At the HSE06 level, 4H-BaGeO3 [P63/mmc] shows a theoretical band gap of 3.20 eV.

At the r2SCAN level, monoclinic Cr₄Gd₄SiO₂₀ [C2/m, #12] shows a volume of 13.8 Å³/atom.

At the derived from HSE06, and from the study of self-trapping (r²SCAN+rVV10, with the carrier's self-interaction removed), with any spin-orbit correction level, tetragonal Cs₂SH₂Se [P4₂/m, #84] shows a theoretical bandgap with any SOC correction, minus the depth of the hole polaron level of 2.54 eV.

At the r2SCAN level, ZnGaPS [Pmn21] shows a net magnetization of 0.00 Bohr magnetons per atom.

According to r²SCAN+rVV10, monoclinic Hf₂Sc₅KSe₁₂ [C2/m, #12] has a ΔHf of -1.83 eV per atom.

At the r²SCAN+rVV10 level, Hf5Ti8Se12S14 [P-3m1] shows a ΔHf of -1.49 eV per atom.

According to RPBE against the same structure relaxed again, hexagonal PtTe [P6₃/mmc, #194] (compare: structure) has a ΔE (RPBE) relative to the lower-lying structure in the trial report of 150 meV per atom.

According to r²SCAN+U, monoclinic NiCu₁₆Ca₇O₃₂ [P2, #3] (remark: the magnetic order is undecided) has a net magnetization of 0.04 Bohr magnetons per atom.

According to r2SCAN, the (001) surface of Rb2CdO2 [I4/mmm] has a surface energy γ of 0.24 J/m².

At the r2SCAN level, tetragonal Ta₂CN [I4₁/amd, #141] shows a ΔHf of -0.86 eV per atom.

At the HSE06+D3 level, orthorhombic CsGeBr₃ [Cmc2₁, #36] shows a volume of 34.1 Å³/atom.

According to HSE06, orthorhombic GaNi₃Sb [Pnma, #62] has a largest atomic magnetic moment of 0.42 μB and a magnetization of 0.16 T.